Simulation summary

According to PBEsol, the neutral N interstitial in IGZO [R3m] (vs. pure elements, 28 atoms/cell) has an E_f of 4.7 eV.

According to HLE16, a Ba substitutional on K (18-fold site) in K2PdO2 (potassium palladium oxide) [Cmc21] (1 out of 12) has a total spin moment per cell of 1.001 Bohr magnetons and a largest single-site spin moment (m_max) of 0.249 Bohr magnetons.

At the DD-RSH-CAM level, a Hg substitutional on Tl in thallium cadmium chloride [Imma] (1 out of 6) shows a theoretical HOMO-LUMO gap of 2.200 eV, a total spin moment per cell of 1 Bohr magnetons and a largest single-site spin moment (m_max) of 0.531 Bohr magnetons.

At the HSE06 level, RhPdAs (rhodium palladium arsenide) [P4/nmm] shows a theoretical band gap of 0.0 eV.

According to PBEsol, a Ca substitutional on Sr in SrPt2Si (strontium platinum silicide) [P3212] (1 out of 9) has a near-Fermi-level density of states (DOS, window half-width ≈ 0.4 eV) of 0.388 states/eV per atom.

According to r2SCAN+D3(BJ), an In substitutional on Ga in CaRh2GaSi (calcium rhodium gallium silicide) [I4mm] (1 out of 5) has a substitution energy of 0.9 eV.

According to HISS, the (10-10) face of ScPdP (scandium palladium phosphide) [P-62m] (slab thickness = 11.3 Å) has a theoretical band gap of 0.0 eV.

At the r2SCAN level, a neutral Sr vacancy in Ca3Sr3As4P2 [P-62m] (calculated in a cell of 36 atoms) shows an average outward breathing displacement of the defect's nearest neighbours of 0.030 Å and a largest displacement of a host atom of 0.107 Å.

At the PBEsol level, a neutral As vacancy (site 6 of 6) in Ga5In2As6Sb [Imm2] (vs. pure elements, 28 atoms/cell) shows an E_f of 2.5 eV.

According to HSE06, the (100) face of Cs3AgF4 (cesium silver fluoride) [Immm] (slab thickness = 10.1 Å) has a specific surface energy of 0.3 J m-2.

At the MACE-MPA-0 (machine-learned potential) level, a neutral Ta vacancy (site 2 of 2) in Ta3NbCo12 [P-6m2] (48-atom cell, from the pure elements) shows an E_f of 4.2 eV.

At the rVV10 level, a 2D sheet of Hf2Zr2SnS10 (hafnium zirconium tin sulfide) [C2/m] (2-layer) shows an electron affinity of 5.8 eV.

According to LDA, a Si substitutional on Ga in InGaS3 (indium gallium sulfide) [P61] (1 out of 6) (remark: doubtful: it includes the strain energy of another functional's geometry) has a substitution energy of 0.9 eV.

According to r2SCAN, the (100) face of Ti-Ir-Co compound Ti6IrCo [I4/mmm] (slab thickness = 4.3 Å) has a workfunction of 4.1 eV.

According to r2SCAN, the Cu-In compound CuIn5 [I4/mcm] has a near-Fermi-level density of states (DOS, window half-width ≈ 0.4 eV) of 0.347 states/eV per atom.

According to PBEsol, the (10-10) face of Hf-Pd-Al compound HfPd3Al2 [P-3m1] (slab thickness = 3.8 Å) has a near-Fermi-level density of states (DOS, window half-width ≈ 0.2 eV) of 0.732 states/eV per atom.

According to PBEsol, the (110) face of Cd2Mn3O8 (cadmium manganese oxide) [C2/m] (slab thickness = 15.1 Å) (remark: not the ground state) has an ionization potential (IP) of 5.3 eV.

At the r2SCAN+SOC level, the (10-10) surface of ZrAgAl [P-62m] (11.7 Å film) shows a near-Fermi-level density of states (DOS, window half-width ≈ 0.2 eV) of 0.751 states/eV per atom.

At the ωB97X level, neutral antisite S on the Se sublattice (site 5 of 5) in Zn8SSe7 [Cm] (calculated in a cell of 32 atoms) shows a theoretical largest gap near EF of 6.821 eV and a theoretical HOMO-LUMO gap of 6.821 eV.

According to r2SCAN, an In substitutional on Ge (site 1 of 3) in Ca2Pt3AuGe4 (calcium platinum gold germanide) [C222] (1 out of 12) has a near-Fermi-level density of states (DOS, window half-width ≈ 0.4 eV) of 0.404 states/eV per atom.

At the vdW-DF3-opt2 level, the (010) surface of ZrTiSiGe [Pm] (12.9 Å film) shows a near-Fermi-level density of states (DOS, window half-width ≈ 0.2 eV) of 0.501 states/eV per atom.

At the SevenNet-0 (machine-learned potential) level, a neutral Y vacancy in Y2GaSnGe (yttrium gallium tin germanide) [P21/m] (vs. pure elements, 30 atoms/cell) shows an E_f of 2.6 eV.

According to r2SCAN, Ti2HfSiO8 [Cmm2] has a formation energy of -3.2 eV/atom.

According to HSE06, a Mo substitutional on Bi (site 2 of 2) in bismuth tantalate [P-1] (1 out of 4) (remark: doubtful: it includes the strain energy of another functional's geometry) has a substitution energy of 0.1 eV.